Simulation summary

| compound | symmetry | functional | ρ [g/cm³] | energy above the lowest-energy combination of other phases [meV per atom] | atomization energy per atom [eV per atom] | electronic DOS g(E_F) [per eV per atom] |
|---|---|---|---|---|---|---|
| monoclinic PdTe5 | P2/m | r²SCAN+rVV10 | 7.19 | 29 | 2.97 | 0.38 |